Relaxed structures from a DFT study of F on O's site next to Zr on Al's site in Al2O3 (R-3c)

They can include metastable forms, forms that only their symmetry keeps from distorting, and reference structures, such as a clean host or a free molecule. Many lattices were held, and may come from another functional. Learned potentials proposed many of the starting structures, and made any amorphous part.

A supercell with the defect (75 Al, 1 F, 113 O and 1 Zr atoms, charge -1, net moment 1 μB), relaxed in HSE06:
190
Lattice="4.7596 10.9917 -4.3321 7.1393 -9.6178 -4.3321 -11.8989 -1.374 -4.3321" pbc="T T T"
Al 0.004 -0.01 -11.076
Al -0.01 -2.76 -10.589
Al -2.365 1.381 -10.604
Al 2.38 1.365 -10.567
O -0.938 -4.144 -9.752
O -3.108 -2.816 -9.758
O -3.298 0.011 -9.755
O -0.722 1.259 -9.752
O -3.103 2.86 -9.76
O 1.65 2.858 -9.751
O -3.224 -5.245 -9.704
O 1.643 -2.865 -9.741
O -0.726 -1.265 -9.746
O 4.033 -1.272 -9.738
O 1.46 -0.009 -9.737
O 6.22 -0.006 -9.737
O 4.034 1.251 -9.735
O -0.926 4.127 -9.743
O -3.106 5.377 -9.745
Al -4.85 -5.461 -8.871
Al 0.015 -5.507 -8.9
Al -2.376 -1.359 -8.912
Al 2.38 -1.379 -8.899
Al 7.139 -1.372 -8.9
Al -4.753 2.748 -8.91
Al -0.001 2.748 -8.91
Al 4.761 2.748 -8.902
Al -2.376 6.859 -8.903
Al -4.675 -8.2 -8.499
Al -2.41 -4.101 -8.421
Al 2.372 -4.116 -8.426
Al -4.75 0.001 -8.433
Al 0.005 0 -8.427
Al 4.755 0.003 -8.414
Al 9.518 0.007 -8.428
Al -2.377 4.121 -8.435
Al 2.382 4.125 -8.429
Al -4.774 8.188 -8.411
O -3.811 -9.65 -7.576
O -6.383 -8.355 -7.599
O 0.746 -6.762 -7.551
O -6.25 -5.455 -7.561
O -1.471 -5.515 -7.608
O 3.276 -5.487 -7.579
O -4.049 -4.2 -7.555
O 0.719 -4.238 -7.585
O 5.453 -4.21 -7.607
O -6.414 -2.629 -7.572
O -1.651 -2.636 -7.585
O 3.096 -2.629 -7.582
O 7.846 -2.631 -7.588
O -3.831 -1.366 -7.582
O 0.915 -1.377 -7.58
O 5.674 -1.363 -7.577
O 10.436 -1.366 -7.584
O -6.389 -0.122 -7.586
O -1.647 -0.113 -7.59
O 3.102 -0.112 -7.583
O 7.865 -0.106 -7.585
O -4.015 1.486 -7.6
O 0.73 1.486 -7.588
O 5.492 1.489 -7.582
O 10.253 1.483 -7.582
O -1.456 2.746 -7.597
O 3.303 2.748 -7.589
O -6.193 2.753 -7.583
O 8.069 2.754 -7.583
O -4.021 4.01 -7.585
O 0.728 4.01 -7.594
O 5.492 4.01 -7.589
O -6.415 5.595 -7.575
O -1.652 5.609 -7.589
O 3.111 5.611 -7.592
O -3.836 6.851 -7.571
O 0.923 6.871 -7.588
O -6.417 8.101 -7.558
O -1.648 8.127 -7.576
O -4.018 9.678 -7.554
O -1.61 -8.393 -7.547
O -4.069 -6.701 -7.526
Al -7.124 -6.875 -6.755
Al 9.51 -2.741 -6.76
Al 0.001 5.495 -6.756
Al -2.391 -6.884 -6.75
Al 2.383 -6.88 -6.729
Al -0.004 -2.752 -6.74
Al -4.756 -2.735 -6.73
Al 4.747 -2.729 -6.737
Al -7.074 1.358 -6.735
Al -2.373 1.375 -6.75
Al 2.379 1.378 -6.727
Al 7.143 1.382 -6.742
Al -4.765 5.483 -6.736
Al 4.759 5.496 -6.745
Al -2.364 9.605 -6.723
Al 0.001 -5.507 -6.257
Al 4.688 -5.454 -6.263
Al -2.377 -1.376 -6.263
Al 2.367 -1.365 -6.254
Al 7.135 -1.364 -6.253
Al -4.742 2.748 -6.262
Al -0.001 2.753 -6.261
Al 4.755 2.75 -6.256
Al -2.384 6.865 -6.258
Al 2.381 6.871 -6.264
Al 7.146 6.852 -6.256
Al 2.387 -9.622 -6.247
Al -4.756 -5.48 -6.236
Al -7.116 -1.397 -6.243
Zr -9.711 2.552 -6.074
O 6.379 -8.161 -5.452
O -0.762 4.245 -5.457
O 4.038 4.26 -5.456
O 4.028 -9.731 -5.406
O 1.652 -8.137 -5.406
O -0.925 -6.873 -5.417
O 3.816 -6.866 -5.418
O -3.1 -5.604 -5.407
O 1.645 -5.604 -5.407
O 6.257 -5.509 -5.403
O -5.486 -4.009 -5.398
O -0.73 -4.016 -5.426
O 3.982 -3.971 -5.423
O -8.056 -2.773 -5.41
O -3.288 -2.749 -5.414
O 1.445 -2.745 -5.418
O 6.176 -2.709 -5.408
O -5.455 -1.508 -5.412
O -0.73 -1.489 -5.422
O 4.011 -1.466 -5.41
O -3.097 0.105 -5.422
O 1.644 0.112 -5.419
O 6.411 0.121 -5.416
O -5.591 1.356 -5.42
O -0.939 1.376 -5.442
O 3.841 1.361 -5.439
O -7.707 2.56 -5.358
O -3.106 2.638 -5.427
O 1.654 2.641 -5.436
O 6.411 2.64 -5.42
O -5.479 4.234 -5.414
O -3.312 5.497 -5.418
O 1.444 5.505 -5.45
O 6.223 5.488 -5.42
O -0.735 6.767 -5.423
O 4.038 6.769 -5.439
O 6.412 8.299 -5.4
O 1.647 8.353 -5.416
O 3.828 9.607 -5.42
O -10.286 -1.625 -5.348
O -7.682 0.04 -5.307
Al 4.77 -8.229 -4.573
Al -2.374 -4.122 -4.575
Al 2.359 -4.116 -4.568
Al -4.734 -0.019 -4.569
Al -0.014 0.005 -4.587
Al 4.753 0.015 -4.569
Al -2.392 4.123 -4.584
Al 2.387 4.15 -4.589
Al 4.753 8.234 -4.576
Al -9.452 -0.111 -4.502
Al 2.38 -6.868 -4.092
Al -4.755 -2.754 -4.089
Al -0.002 -2.746 -4.092
Al 4.724 -2.72 -4.088
Al -7.078 1.344 -4.068
Al -2.389 1.365 -4.104
Al 2.366 1.386 -4.061
Al -0.036 5.509 -4.127
Al 4.751 5.493 -4.097
O 3.239 2.9 -3.41
O 0.813 4.087 -3.384
O 3.112 -5.383 -3.252
O 0.92 -4.127 -3.26
O -1.651 -2.863 -3.255
O -1.482 -0.022 -3.267
O 0.633 1.245 -3.331
O -1.714 2.868 -3.267
O 3.09 5.452 -3.319
O 3.09 -2.857 -3.242
O -4.022 -1.274 -3.246
O 0.726 -1.274 -3.245
O -6.176 -0.014 -3.208
O 3.302 -0.005 -3.237
O -4.022 1.255 -3.241
Al -2.38 -1.379 -2.407
Al 2.371 -1.385 -2.382
Al -0.118 2.749 -2.412
Al 0 -0.015 -1.936
F 2.168 1.813 -1.781
